| Compound | Symmetry | System | Theory | Remark | Result |
|---|---|---|---|---|---|
| cubic BN | - | Mg at the B position (Mg_B), [defect] = 1×10²⁰ cm⁻³, q = -1, ignoring scattering from mobile carriers | r²SCAN + T-matrix and Boltzmann transport | this method missed its lab check on dopants that give free carriers; the defect's scattering is probably a little low | lattice thermal conductivity at 300 K (with only the defect's force-constant change) 423 W/(m K) |
| beta-Ga2O3 | C2/m | Ni at the Ga position (Ni_Ga), octahedral Ga site, charge -1, 2 unpaired electrons, no free-carrier scattering, 1e20 defects/cm³, averaged over directions | PBEsol (partly with r²SCAN force constants) + T-matrix and Boltzmann transport | the same calculation in r2SCAN missed its lab check on dopants that give free carriers; leaves out scattering by the defect's spin or reorientation | lattice thermal conductivity at 300 K (with only the defect's mass change) 16.9 W/(m K) |
| 3C-SiC | F-43m | In at the C position (In_C), 1 × 10^20 defects per cm^3, each with charge +2 and 3 unpaired electrons, no phonon scattering by free carriers | HSE06 (partly with r²SCAN force constants) + T-matrix and Boltzmann transport | the same calculation in r2SCAN missed its lab check on dopants that give free carriers; leaves out scattering by the defect's spin or reorientation; may not be converged in the phonon mesh; from a small supercell, whose images affect the defect strongly | lattice thermal conductivity at 300 K (with only the defect's mass change) 201 W/(m K) |
| ZnInGaO4 | R3m | Li on In's site, ordered model, charge -2, no free-carrier scattering, 1e20 defects/cm³, averaged over directions | r²SCAN + T-matrix and Boltzmann transport | this method missed its lab check on dopants that give free carriers; the defect's scattering is probably a little low; the real, disordered material conducts heat much less well; rough, as an atom is too loosely held to be harmonic | lattice thermal conductivity at 300 K (free paths limited by boundaries to 20 nm) 4.83 W/(m K); lattice thermal conductivity at 300 K (free paths limited by boundaries to 100 nm) 8.08 W/(m K); lattice thermal conductivity at 300 K (free paths limited by boundaries to 1000 nm) 13.4 W/(m K) |
| bixbyite In2O3 | - | Fe in an interstitial position (Fe_i), 1 × 10^20 defects per cm^3, each with charge +3 and 5 unpaired electrons, no phonon scattering by free carriers | r²SCAN + T-matrix and Boltzmann transport | this method missed its lab check on dopants that give free carriers; the defect's scattering is probably a little low; leaves out scattering by the defect's spin or reorientation | lattice thermal conductivity at 300 K (with only the defect's force-constant change, as if it had no mass) 6.77 W/(m K) |
| β-Si3N4 | - | H in an interstitial position (H_i), [defect] = 1×10²⁰ cm⁻³, q = +1, ignoring scattering from mobile carriers | r²SCAN + T-matrix and Boltzmann transport | this method missed its lab check on dopants that give free carriers; the defect's scattering is probably a little low; this method makes the pure crystal's conductivity far too high | lattice thermal conductivity at 300 K (perpendicular to c) 127 W/(m K); lattice thermal conductivity at 300 K (along c) 278 W/(m K) |
| AlN | - | Ni in an interstitial position (Ni_i), isotropic average, defect density 1e20 cm-3, +2 charge state, 2 unpaired spins, electron-phonon scattering not included | r²SCAN + T-matrix and Boltzmann transport | this method missed its lab check on dopants that give free carriers; the defect's scattering is probably a little low; leaves out scattering by the defect's spin or reorientation | lattice thermal conductivity at 300 K (with only the defect's force-constant change, as if it had no mass) 221 W/(m K) |
| cubic BAs | F-43m | Cr on B's site, neutral, 3 unpaired electrons, 1e20 defects/cm³ | r²SCAN + T-matrix and Boltzmann transport | this method missed its lab check; leaves out scattering by the defect's spin or reorientation; rough, as an atom is too loosely held to be harmonic | lattice thermal conductivity at 300 K (with only the defect's mass change) 359 W/(m K); lattice thermal conductivity at 300 K (with only the defect's force-constant change) 64.3 W/(m K) |
| α-Al2O3 | R-3c | Bi on Al's site, neutral, 1e20 defects/cm³, averaged over directions | HSE06 (partly with r²SCAN force constants) + T-matrix and Boltzmann transport | the same calculation in r2SCAN missed its lab check; may not be converged in the phonon mesh | lattice thermal conductivity at 300 K (free paths limited by boundaries to 20 nm) 10.1 W/(m K); lattice thermal conductivity at 300 K (free paths limited by boundaries to 100 nm) 14.8 W/(m K); lattice thermal conductivity at 300 K (free paths limited by boundaries to 1000 nm) 19.7 W/(m K) |
| wurtzite BeO | P63mc | Mg on Be's site, charge -2, no free-carrier scattering, 1e20 defects/cm³, averaged over directions | PBEsol (partly with r²SCAN force constants) + T-matrix and Boltzmann transport | the same calculation in r2SCAN missed its lab check on dopants that give free carriers; the defect's scattering is probably a little low | lattice thermal conductivity at 300 K (with only the defect's force-constant change) 103 W/(m K) |
| zinc-blende InP | F-43m | N on P's site, neutral | PBEsol (partly with r²SCAN force constants) + T-matrix and Boltzmann transport | the same calculation in r2SCAN missed its lab check | lattice thermal conductivity at 300 K (1e17 defects/cm³) 51.1 W/(m K); lattice thermal conductivity at 300 K (1e18 defects/cm³) 50.7 W/(m K); lattice thermal conductivity at 300 K (1e19 defects/cm³) 47.6 W/(m K); lattice thermal conductivity at 300 K (1e20 defects/cm³) 33.5 W/(m K); lattice thermal conductivity at 300 K (1e21 defects/cm³) 17.0 W/(m K) |
| wurtzite GaN | P63mc | B on N's site, charge +4, B relaxed off the site, like an interstitial beside a vacancy, no free-carrier scattering, averaged over directions | r²SCAN + T-matrix and Boltzmann transport | this method missed its lab check on dopants that give free carriers; the defect's scattering is probably a little low; rough, as it's largely extrapolated to long waves; rough, as a distortion around the defect is nearly unstable | lattice thermal conductivity at 300 K (1e21 defects/cm³) 16.4 W/(m K) |
| MgO | - | F at the O position (F_O), defects of charge +1, ignoring scattering from mobile carriers | PBEsol (partly with r²SCAN force constants) + T-matrix and Boltzmann transport | the same calculation in r2SCAN missed its lab check on dopants that give free carriers; the defect's scattering is probably a little low | lattice thermal conductivity at 300 K (1e17 defects/cm³) 54.2 W/(m K); lattice thermal conductivity at 300 K (1e18 defects/cm³) 54.2 W/(m K); lattice thermal conductivity at 300 K (1e19 defects/cm³) 53.6 W/(m K); lattice thermal conductivity at 300 K (1e20 defects/cm³) 49.2 W/(m K); lattice thermal conductivity at 300 K (1e21 defects/cm³) 33.9 W/(m K) |
| GaAs | - | Fe at the Ga position (Fe_Ga), neutral charge state, spin magnetic moment 5 μB | HSE06 (partly with r²SCAN force constants) + T-matrix and Boltzmann transport | the same calculation in r2SCAN missed its lab check; leaves out scattering by the defect's spin or reorientation; the change in the bonds probably reaches beyond the atoms calculated | lattice thermal conductivity at 300 K (1e17 defects/cm³) 46.2 W/(m K); lattice thermal conductivity at 300 K (1e18 defects/cm³) 46.1 W/(m K); lattice thermal conductivity at 300 K (1e19 defects/cm³) 45.0 W/(m K); lattice thermal conductivity at 300 K (1e20 defects/cm³) 37.5 W/(m K); lattice thermal conductivity at 300 K (1e21 defects/cm³) 19.2 W/(m K) |
| zinc-blende AlP | F-43m | Ta at the Al position (Ta_Al), neutral charge state, spin magnetic moment 2 μB | HSE06 (partly with r²SCAN force constants) + T-matrix and Boltzmann transport | the same calculation in r2SCAN missed its lab check; leaves out scattering by the defect's spin or reorientation | lattice thermal conductivity at 300 K (1e17 defects/cm³) 104 W/(m K); lattice thermal conductivity at 300 K (1e18 defects/cm³) 97.0 W/(m K); lattice thermal conductivity at 300 K (1e19 defects/cm³) 76.4 W/(m K); lattice thermal conductivity at 300 K (1e20 defects/cm³) 38.9 W/(m K); lattice thermal conductivity at 300 K (1e21 defects/cm³) 11.4 W/(m K) |
| diamond (C) | - | substitutional O atom (O_C), defects of charge -2, ignoring scattering from mobile carriers | PBEsol (partly with r²SCAN force constants) + T-matrix and Boltzmann transport | the same calculation in r2SCAN missed its lab check on dopants that give free carriers; from a small supercell, whose images affect the defect strongly | lattice thermal conductivity at 300 K (1e17 defects/cm³) 2300 W/(m K); lattice thermal conductivity at 300 K (1e18 defects/cm³) 2180 W/(m K); lattice thermal conductivity at 300 K (1e19 defects/cm³) 1560 W/(m K); lattice thermal conductivity at 300 K (1e20 defects/cm³) 671 W/(m K); lattice thermal conductivity at 300 K (1e21 defects/cm³) 247 W/(m K) |